Computed values

According to r²SCAN+rVV10 with HSE06 band edges, P42/mnm MgF2(110) on P213 RuSi(110), fit 2 has a valence offset (film less substrate) of -5.66 eV and a conduction offset (film less substrate) of 3.27 eV.

According to r²SCAN+rVV10, Cmcm NbB(010) on Pmmn Ag3Sn(001), fit 3 has a work of separation of 3.02 J/m², a shortest distance across of 2.86 Å and a contact potential of -0.0209 eV.

At the r²SCAN with HSE06 band edges level, a film of Ga on GaSb (110) (remark: this method failed a lab check: a barrier's change between two contacts on one III–V crystal; this method failed a lab check: a barrier's change between two nitrides or other such compounds on Si or Ge) shows an electron barrier of 0.542 eV and a hole barrier of -0.00478 eV. Experimentally, Ga on GaSb has a Schottky barrier for electrons of 0.47 eV (single crystal, (110) face, in situ cleaved, n-type, UPS).

According to r²SCAN+rVV10, Pm-3m CsBr(110) on P4/nmm ThOTe(001) has a work of separation of 0.228 J/m², a shortest distance across of 3.75 Å and an interface dipole of -0.398 eV.

According to r²SCAN+rVV10 with HSE06 band edges, 1L-TiS3/TiC (100) (remark: this method failed a lab check: a barrier's change between two contacts, against spectra) has an electron barrier of 0.232 eV and a hole barrier of 0.883 eV.

At the r²SCAN+rVV10 level, Cs2P3 (111) grown on ScNiSb (100) shows a work of separation of 0.782 J/m², a shortest distance across of 2.20 Å and an interface dipole of -1.65 eV.

At the r²SCAN+rVV10 with HSE06 band edges level, CuBS2 (101) grown on triclinic HfZrO4 (001) [baddeleyite (001)] shows a valence offset (film less substrate) of 2.75 eV and a conduction offset (film less substrate) of 0.118 eV.

According to r²SCAN+rVV10, Pt (111) grown on Na2PtO2 (011) has a shortest distance across of 2.87 Å and an interface dipole of 3.62 eV.

According to HSE06 + spin-orbit coupling, the Cd0.625Zn0.375Se/Hg0.3125Zn0.25Cd0.4375Se0.875Te0.125 heterojunction on InP(001) has an electron barrier from the first layer into the second of -0.421 eV, a hole barrier from the first layer into the second of -0.402 eV, a calculated first layer's gap of 1.62 eV and a calculated second layer's gap of 0.795 eV.

According to r²SCAN+rVV10 with HSE06 band edges, BaO (100) grown on cubic ZrO2 (110) has a valence offset (film less substrate) of 0.445 eV and a conduction offset (film less substrate) of -1.32 eV.

According to r²SCAN+rVV10, rock-salt NbN (100) grown on K2UO4 (001) (remark: this method failed a lab check: work of separation) has a work of separation of 0.787 J/m².

At the r²SCAN+rVV10 level, W2B (101) grown on Bi2Se3 (0001) shows a shortest distance across of 2.47 Å and an interface dipole of -0.848 eV.